First-principles data

r²SCAN gives single-layer SnSe with the SnS-type structure (at +4% strain along the zigzag axis with the other axis held, in a form that is relaxed from a start with the two planes slid opposite ways, and the metals close together between the chalcogens, on the polar form's lattice) (remark: not checked against measurements) a relative energy (polar phase set to zero) of 204.18 meV per 4-atom cell. r²SCAN predicts that Janus monolayer SiGeTe2 of SnS type with Si–Te in the top sublayer and Ge–Te in the bottom sublayer (in a form with the polar displacement turned along the zigzag axis, on the polar form's lattice) (remark: not checked against measurements; the gap closes away from the polar form, so it's sensitive to the k-mesh; the gap closes, so it's sensitive to the k-mesh) has a relative energy (polar phase set to zero) of 166.54 meV per 4-atom cell. r2SCAN+rVV10 predicts that a SnS-type single-layer PbGeSSe (top sublayer Ge + Se, bottom sublayer Pb + S) (in a form with the polar displacement along the diagonal, on its own relaxed lattice) (remark: not checked against measurements) has a relative energy (polar phase set to zero) of 19.87 meV per 4-atom cell. DFT-LDA predicts that a SnS-type single-layer SnGeSSe (top sublayer Ge + S, bottom sublayer Sn + Se) (in a form with the polar displacement turned along the zigzag axis, on the polar form's lattice) (remark: not checked against measurements) has a relative energy (polar phase set to zero) of 128.55 meV per 4-atom cell. DFT-LDA predicts that an SnS-type monolayer of Si2SeTe (Si and Se above, Si and Te below) (in a form with no polar shift, on its own relaxed lattice) (remark: not checked against measurements; rough, as the gap is nearly or fully closed; the gap closes away from the polar form, so it's sensitive to the k-mesh; the gap closes, so it's sensitive to the k-mesh) has a relative energy (polar phase set to zero) of 49.45 meV per 4-atom cell. DFT-LDA predicts that single-layer SiS with the SnS-type structure (in a form with no polar shift, on the polar form's lattice) (remark: not checked against measurements; the gap closes away from the polar form, so it's sensitive to the k-mesh; the gap closes, so it's sensitive to the k-mesh) has a relative energy (polar phase set to zero) of 855.65 meV per 4-atom cell. DFT-LDA predicts that an SnS-type monolayer of Si2STe (Si and S above, Si and Te below) (in a form with no polar shift, on its own relaxed lattice) (remark: not checked against measurements; the gap closes away from the polar form, so it's sensitive to the k-mesh; the gap closes, so it's sensitive to the k-mesh) has a relative energy (polar phase set to zero) of 124.50 meV per 4-atom cell. DFT-LDA predicts that an SnS-type monolayer of Sn2SeTe (Sn and Se above, Sn and Te below) (in a form with the polar displacement turned along the zigzag axis, on the polar form's lattice) (remark: not checked against measurements) has a relative energy (polar phase set to zero) of 5.68 meV per 4-atom cell.